Calculated properties

- a-Si3N4 slab terminated by NH2 (4.3 nm⁻²) and NH (4.3 nm⁻²), reaction N-H* + HfCp2Cl2 → N-Hf(C5H5)2Cl* + HCl (HfCp2Cl2 = dichlorobis(cyclopentadienyl)hafnium), 1.16 nm² supercell: optB88-vdW//r2SCAN+rVV10 (remark: not checked against measurements; its edge-sharing tetrahedra may be unusually reactive; one patch of a glass that a learned potential made; the slab has a lower form) reaction energy between isolated reactants and isolated products 0.36 eV
- elementary step HCHO* + * → HCO* + H* on Co(0001): optB88-vdW//rev-vdW-DF2 (remark: not checked against measurements) reaction energy with each species adsorbed separately -0.26 eV
- TiN (100), bare, reaction [C2H5O]* + Mo(PhEt)2 → [C2H5O]Mo(PhEt)* + PhEt (Mo(PhEt)2 = bis(ethylbenzene)molybdenum) at a full inhibitor layer of ethanol (bound by EtOH → C2H5O* + ½ H2; 6.7 per nm²), less one molecule per cell,, 1.78 nm² supercell: optB88-vdW//r2SCAN+rVV10 (remark: not checked against measurements; the separated products may be too high) reaction energy between isolated reactants and isolated products 1.40 eV
- the reaction SiCl4* → SiCl3* + Cl* on Ni/Si-terminated NiSi(111): RPBE//rev-vdW-DF2 (remark: not checked against measurements) reaction energy with each species adsorbed separately -1.28 eV
- a-Al2O3 with an OH site density of 7.2 sites/nm², reaction [C2H3O2]* + MoOCl4 → Cl* + [C2H3O2]MoOCl3* at a full inhibitor layer of acetic acid (bound by AcOH + OH* → C2H3O2* + H2O; 5.4 per nm²), 1.11 nm² supercell: HSE06-D3(BJ)//r2SCAN+rVV10 (remark: not checked against measurements; one patch of a glass that a learned potential made; other bonds change too; the reference layer relaxed to a lower form; the slab has a lower form) final-state energy with products adsorbed, relative to reactants at infinite separation 0.47 eV
- clean silicon (001) 2×1 surface with SB steps of the rebonded type, reaction SiH4(g) → SiH3* + H* (dissociative adsorption) at two neighbouring rebonded atoms at a step's foot (bare Si and bare Si), 4.73 nm² surface cell: HSE06-D3(BJ)//r2SCAN+rVV10 (remark: not checked against measurements; a structure isn't fully relaxed; the steps were kept buckled, though a level form with spins is lower in some methods) E(product) − E(separated reactants) -2.49 eV
- scission of chemisorbed SiHCl3 into adsorbed SiCl3 and adsorbed H on CsCl-type RuSi(110) with Ru/Si termination: r2SCAN+rVV10//rev-vdW-DF2 (remark: not checked against measurements) reaction energy with each species adsorbed separately -1.28 eV
- the reaction CH3C(CH3)NCCH2* → CH3C(CH2)NCCH2* + H* on Si-terminated CoSi2(111): optB88-vdW//rev-vdW-DF2 (remark: not checked against measurements) reaction energy with each species adsorbed separately 0.14 eV
- dissociation of BH2OC(CF3)(CHC(CF3)(O))* into hfac* and BH2* on the Rh(111) surface, hfac: hexafluoroacetylacetonate: r2SCAN+rVV10//rev-vdW-DF2 (remark: not checked against measurements; a bond is so stretched that an adsorbate may be little more than its pieces; the slab's lower magnetic state isn't used) reaction energy with each species adsorbed separately 0.14 eV
- (0001)-oriented Ru with a (2×2) superstructure of hcp-bound O (one O per four surface Ru atoms), reaction aniline → C6H7N* (in which its C bonds to the surface's O), 1.01 nm² supercell: r2SCAN+rVV10 (remark: not checked against measurements) energy change from isolated reactants to adsorbed products, surface annealed -1.77 eV
- splitting of CH2OH* into CH2* and OH* on the NbSi2(10-12) surface with silicon as the outermost layer: rev-vdW-DF2 (remark: not checked against measurements) reaction energy with each species adsorbed separately -1.45 eV
- scission of a ring bond in cyclo[C(CH2CH3)(O)CHCHCHCH]*, yielding CH3CH2C(O)CHCHCHCH*, on Ni(111): optB88-vdW//rev-vdW-DF2 (remark: not checked against measurements) reaction energy with each species adsorbed separately -0.23 eV
- bond-switching model of amorphous SiO2 at normal density, reaction Si-O + H2O → Si-OH + H-O of one molecule with one Si-O bond, lowest identified by screening such bonds: r2SCAN on r2SCAN+rVV10 geometries (remark: the same calculation in r2SCAN+rVV10 missed its lab check on reaction energies; the glass is a bond-switching model) energy of the product minus that of the free molecule plus the empty glass -0.78 eV
- Cu2O(100) slab with 5.6 bridge-bonded OH per nm² (native Cu oxide model), reaction O-H* + MoCp2H2 → O-MoH(C5H5)2* + H2 (MoCp2H2 = bis(cyclopentadienyl)dihydridomolybdenum), 1.43 nm² supercell: optB88-vdW//r2SCAN+rVV10 (remark: not checked against measurements) reaction energy between isolated reactants and isolated products -0.41 eV
- amorphous MgSiO3 network, reaction Si-O + HF → Si-F + H-O of one molecule with one Si-O bond, at a representative 1.7 Å Si–O bond, with the attacked Si coordinated by 4 O, and the leaving O by 2 Si and 1 Mg at 110° and 111° to that bond: PBE0-D3(BJ) on r2SCAN+rVV10 geometries (remark: the same calculation in r2SCAN+rVV10 missed its lab check on reaction energies; a learned potential made the glass; other bonds change too; the search is unsure in glasses with a metal; the search may have missed a lower form) energy of the product minus that of the free molecule plus the empty glass -0.82 eV
- Si(001)-(2×1):H with one Ge atom in the nearest like top-layer position not directly bonded to the reaction site, which is itself not part of the H coverage, reaction Cl* + H* → HCl(g) (recombinative desorption) at the two atoms of one dimer (Si-Cl and Si-H), 2.36 nm² surface cell: HSE06-D3(BJ)//r2SCAN+rVV10 with a CCSD(T) cluster correction (remark: not checked against measurements) ΔE_rxn (separated products) 2.99 eV